DFT results

1. Pt8Te [I4/mmm]: DFT (r2SCAN) C_abs/V of a small sphere in water (400–700 nm) 11 μm²/μm³, C_abs/V of a small sphere in water (700–1350 nm) 2.4 μm²/μm³
2. Gd₅Ga₃ [P4/ncc]: DFT (r2SCAN) C_abs/V of a small sphere in water (400–700 nm) 21 μm²/μm³, C_abs/V of a small sphere in water (700–1350 nm) 5.3 μm²/μm³
3. Sr₄AuN [I4₁/a]: DFT (r2SCAN) C_abs/V of a small sphere in water (400–700 nm) 35 μm²/μm³, C_abs/V of a small sphere in water (700–1350 nm) 15 μm²/μm³
4. HfTiCu [I4mm]: DFT (r2SCAN) C_abs/V of a small sphere in water (400–700 nm) 13 μm²/μm³, C_abs/V of a small sphere in water (700–1350 nm) 4.6 μm²/μm³
5. AgNb₃S₆ [P6₃/mcm]: DFT (r2SCAN) C_abs/V of a small sphere in water (400–700 nm) 5.6 μm²/μm³, C_abs/V of a small sphere in water (700–1350 nm) 3.3 μm²/μm³
6. La₄SiAs₂Se [P2/m]: r2SCAN+rVV10 C_abs/V of a small sphere in water (400–700 nm) 13 μm²/μm³, C_abs/V of a small sphere in water (700–1350 nm) 7.6 μm²/μm³
7. SrNi₄C₂ [Cmmm]: DFT (r2SCAN) C_abs/V of a small sphere in water (400–700 nm) 17 μm²/μm³, C_abs/V of a small sphere in water (700–1350 nm) 6.4 μm²/μm³
8. Pd₆InSb₂ [P6̄2m]: DFT (r2SCAN) C_abs/V of a small sphere in water (400–700 nm) 20 μm²/μm³, C_abs/V of a small sphere in water (700–1350 nm) 3.9 μm²/μm³
9. WAl₁₄ [P4₂/mnm]: DFT (r2SCAN) C_abs/V of a small sphere in water (400–700 nm) 6.0 μm²/μm³, C_abs/V of a small sphere in water (700–1350 nm) 1.9 μm²/μm³
10. Ag₂As₂Se₅ [C2/m]: r2SCAN+rVV10 C_abs/V of a small sphere in water (400–700 nm) 15 μm²/μm³, C_abs/V of a small sphere in water (700–1350 nm) 6.9 μm²/μm³
11. La₃Rh₄Ga₄ [I4̄3m]: DFT (r2SCAN) C_abs/V of a small sphere in water (400–700 nm) 16 μm²/μm³, C_abs/V of a small sphere in water (700–1350 nm) 6.5 μm²/μm³
12. LiCoGe [P4/nmm]: DFT (r2SCAN) C_abs/V of a small sphere in water (400–700 nm) 17 μm²/μm³, C_abs/V of a small sphere in water (700–1350 nm) 4.0 μm²/μm³
13. Zr₄C₂Sb [Cmcm]: DFT (r2SCAN) C_abs/V of a small sphere in water (400–700 nm) 14 μm²/μm³, C_abs/V of a small sphere in water (700–1350 nm) 5.7 μm²/μm³
14. ZrPd₁₄Au [P4/mmm]: DFT (r2SCAN) C_abs/V of a small sphere in water (400–700 nm) 16 μm²/μm³, C_abs/V of a small sphere in water (700–1350 nm) 3.4 μm²/μm³
15. La2Al3 [Cmce]: DFT (r2SCAN) C_abs/V of a small sphere in water (400–700 nm) 16 μm²/μm³, C_abs/V of a small sphere in water (700–1350 nm) 4.7 μm²/μm³
16. RuCuGa₂ [P4/mmm]: DFT (r2SCAN) C_abs/V of a small sphere in water (400–700 nm) 14 μm²/μm³, C_abs/V of a small sphere in water (700–1350 nm) 5.5 μm²/μm³